When a bilayer of HfSSe (S-Hf-Se from the bottom) on HfSSe (Se-Hf-S from the bottom) sliding from AcB CbA to AcB AcB stacking (sites lettered from the bottom, anions in capitals) is calculated with optB86b-vdW (remark: not checked against measurements; sensitive to the choice of valence shells), the interlayer binding energy (in AcB AcB stacking) is 21.64 meV/Å², the sliding barrier (out of AcB AcB stacking) is 28.06 meV per unit cell, the sliding barrier per area (out of AcB AcB stacking) is 2.407 meV/Å², the sliding barrier (out of AcB CbA stacking) is 3.25 meV per unit cell and the peak interlayer shear stress (out of AcB AcB stacking) is 449 MPa. We ran HISS on the In_Hf–Nb_Hf pair in monoclinic HfO₂ (total spin moment of 1 μB in the +1 charge state and 0 μB in the 0 charge state) (remark: the host also self-traps holes; from an extrapolated curve; such barriers missed their lab check, and real ones can be far lower) and found that its classical activation energy for hole capture at charge 0, from the CC diagram is 0.04 eV and its hole capture barrier from Marcus theory (initial charge state 0) is 0.04 eV. We ran LAK ΔSCF on r²SCAN geometries on an In atom (with a share of the trapped electrons; neighbours O at 2.16, 2.25, 2.25 and 2.27 Å; nearest metal In at 2.86 Å; 1.89 Å from the defect) at an O vacancy holding one H (charge -1; as H on metal; the missing O was bonded to 3 In and 1 Ga; nearest metals In at 1.9 Å, Ga at 2.1 Å, In at 2.1 Å, In at 2.6 Å and In at 3.3 Å) in In-Ga-O in the amorphous phase (In:Ga at. ratio 2:1) (remark: not checked against measurements; a learned potential made the glass; the structure isn't a minimum in HSE06; it may ionize in a larger cell; metals trap two of the electrons, and in HSE06 such forms are almost never as stable as charge +1; without the cell's charged background, about 0.2 eV higher per unit of positive charge) and found that its In 3d BE shift vs. mean In BE of the defect-free film is -0.40 eV. We ran PBEsol on HSE06 geometries on Ti on Al's site in wurtzite AlN (P63mc) (charge 0, spin 1/2, about Cs symmetry, nucleus: Ti with 4 N at 1.96 to 2.06 Å, part of the defect and with the most spin) (remark: transition-metal guests' couplings missed their lab check; much of the isotropic part may be the PAW potential's error; the orbital term is left out, and may be large) and found that its isotropic HFCC of titanium-47 is 26.6 MHz. We ran harmonic transition-state theory on RPBE//rev-vdW-DF2 on the reaction MoOCl4* → MoCl4* + O* on Mo(110) precovered with 5.3 CO per nm² (1.12 nm² cell) (remark: the saddle has no imaginary mode on a rigid slab; the layer rearranges into a higher form than its reference, and a lower one may exist; any barrier to entering the layer is left out; may be too fast, as any rise to the separated fragments isn't counted; further bonds break past the saddle) and found that its log10(sr) at 300 °C, with sr the reactive sticking coefficient without blocking by the layer is 0.0. We ran binary-encounter-Bethe (BEB) theory on G0W0 levels//ωB97X-D3(BJ) on gaseous SrS (name: strontium monosulfide) (remark: not checked against measurements) and found that its electron-impact ionization rate constant (Maxwellian EEDF, Te = 2 eV) is 6.8e-15 m³/s, its electron-impact ionization rate constant (Maxwellian EEDF, Te = 3 eV) is 2.5e-14 m³/s, its electron-impact ionization rate constant (Maxwellian EEDF, Te = 5 eV) is 8e-14 m³/s and its electron-impact ionization rate constant (Maxwellian EEDF, Te = 10 eV) is 2.2e-13 m³/s. We ran r²SCAN+rVV10 on Sc adatom on free-standing single-layer hexagonal BN with a four-atom vacancy (one N plus its three nearest neighbours) and 6 O-substituted rim atoms (remark: not checked against measurements; leaving the opening costs more) and found that its ΔE‡ for passage through the sheet, relative to the landing site is 0.24 eV. When gaseous SePhCl (name: chloro(phenyl)selenium) is calculated with binary-encounter-Bethe (BEB) theory on G0W0 levels//ωB97X-D3(BJ) (remark: not checked against measurements), the total electron-impact ionization cross section at 70 eV is 21.6 Å², the total electron-impact ionization cross section at 100 eV is 20.6 Å², the total electron-impact ionization cross section at 200 eV is 15.9 Å², the total electron-impact ionization cross section at 500 eV is 9.14 Å² and the total electron-impact ionization cross section at 1000 eV is 5.49 Å².